According to HSE, B$_5$PAs$_3$Sb (space group R3m) ((10-10) in-plane biaxial strain of +1%) has a volume per atom of 14.2 Å³ per atom.